First-principles data

AgAuSnO2 (C2/c), on the lattice of AgAuPbO2 by r2SCAN meta-GGA -> mean distance to the nearest neighbour 2.104 Å, mean distance from the Sn site to its 4 nearest neighbours 2.282 Å
cubic HgCaRb₂F₆ (Fm-3m) by DFT (PBEsol) -> electron effective mass 0.64 m_e